Calculated properties

Within binary-encounter-Bethe (BEB) theory on Hartree-Fock orbitals with an ωB97M-V threshold, gaseous Sn(OH)2 (name: dihydroxotin) (remark: not checked against measurements) is found to have a total electron-impact ionization cross section at 70 eV of 7.15 Å², a total electron-impact ionization cross section at 100 eV of 7.05 Å², a total electron-impact ionization cross section at 200 eV of 5.73 Å², a total electron-impact ionization cross section at 500 eV of 3.44 Å² and a total electron-impact ionization cross section at 1000 eV of 2.10 Å².

Within r2SCAN+rVV10, the ligand transfer F* + Al(C2H5)3 → C2H5* + AlF(C2H5)2, which hands C2H5 to a top Hf atom (originally bonded to 5 F and 1 O) on amorphous HfO2 with 6.7 F per nm² (1.19 nm² cell) (remark: one patch of a glass that a learned potential made; the surface is metastable, as it has a lower form) is found to have a zero-point correction to the activation barrier (from the adsorbed state) of -0.02 eV, a zero-point correction to the transition-state energy (relative to the separated reactants) of -0.01 eV, a zero-point correction to the adsorption energy before reaction of 0.02 eV and a zero-point correction to the reaction energy (from the separated reactants to the separated products) of 0.00 eV.

One H atom captured by the Ru monovacancy in RuTi (Pm-3m) (H coordination: 1 Ru + 4 Ti) was studied in r²SCAN, where its Bader charge of H equals -0.46 e and its Bader volume of H equals 5.5 Å³.

the reaction CCHCHCC* → CCHCHC* + C* on Ru(0001) was studied in optB88-vdW//rev-vdW-DF2 (remark: not checked against measurements), where its reaction energy (each species adsorbed separately) equals -0.57 eV.

Ta2Be (I4/mcm) (r²SCAN geometry) was studied in GGA-PBEsol, where its ballistic conductance per area (across the (001) plane) equals 0.804 ×10¹⁵ S/m², its ballistic conductance per area (across the (100) plane) equals 0.569 ×10¹⁵ S/m², its ballistic conductance per area (across the (110) plane) equals 0.598 ×10¹⁵ S/m², its ballistic conductance per area (across the (101) plane) equals 0.747 ×10¹⁵ S/m² and its ballistic conductance per area (across the (111) plane) equals 0.720 ×10¹⁵ S/m².

Hf on Si's site next to a vacancy of O in α-quartz SiO2 (P3221) (charge -1, spin 1/2, about C1 symmetry, nucleus: O with 2 Si at 1.61 to 1.62 Å, 3.5 Å from the atom with the most spin) was studied in r2SCAN on HSE06 geometries (remark: a lower, rearranged state exists; in a test radical the isotropic part was over 25% off the all-electron value), where its isotropic ¹⁷O hyperfine coupling a equals -20.4 MHz and its axial ¹⁷O hyperfine coupling b (A∥ = a + 2b) equals -1.23 MHz.

amorphous indium gallium oxide (2:1 In:Ga) with one O replaced by Cl (O position, pre-defect bond distances (Å): 1.85 (Ga), 2.17 (In), 2.18 (In), 2.23 (Ga)) was studied in HISS (remark: a learned potential made the glass; not checked against measurements; one site in one model), where its transition level below conduction band (+1/-1) equals -0.64 eV.

The reaction Zr* + WCl6(g) → [1 W in Zr's place, with 2 Cl adsorbed]* + ZrCl4(g) at a top Zr atom (originally bonded to 6 O) on bare monoclinic ZrO2(-111) (1.33 nm² cell) was studied in r2SCAN+rVV10 (remark: not checked against measurements), where its reaction energy of the conversion equals -2.31 eV.

Within r2SCAN+rVV10, an F atom (bonded to Al of the surface) of reacted CF2 (split into CF (on Al and O) and F (on Al)) on bare alpha-Al2O3 (0001) (adsorbate coverage of 0.73 per nm²) (remark: other products may be lower) is found to have a bond length F-Al (to the surface) of 1.65 Å and a height above the adsorbate-free surface's top heavy atom of 2.4 Å.

dissociative ionization of gaseous RhO by electron impact to give Rh + O⁺ + 2 e⁻ was studied in r2SCAN-D4//ωB97X-D3(BJ) (remark: not checked against measurements; a ground state's spin is unsure; an atom's spin-orbit lowering may be too small), where its thermochemical threshold energy at 0 K equals 18.10 eV.

Within transition-state theory on rev-vdW-DF2//r2SCAN+rVV10, triethylaluminium adsorbed on a full inhibitor layer of butanethiol (bound by BuSH → C4H9S* + ½ H2; 5.9 per nm²), less one molecule per cell, on clean Mo(110) (at a gas pressure of 10 Pa, in a 1.54 nm² simulation cell) (remark: not checked against measurements; with estimated vibrations) is found to have a log10 of the equilibrium fractional coverage by the intact molecule, ignoring reactions (250 °C) of -9.2.

Within harmonic transition-state theory on RPBE//rev-vdW-DF2, the surface reaction H2O(a) → OH(a) + H(a) on the Si termination of CoSi2(111) in the presence of 16.1 preadsorbed Si atoms per nm² (surface cell area 1.12 nm²) is found to have a log10 of the forward rate constant in s⁻¹ (200 °C) of 6.6, a log10 of the forward rate constant in s⁻¹ (300 °C) of 7.2, a log10 of the forward rate constant in s⁻¹ (400 °C) of 7.7, a log10 of the backward rate constant in s⁻¹ (300 °C, per site at unit coverages) of -1.4 and a log10 of the reaction probability per collision from the gas (300 °C) of -7.2.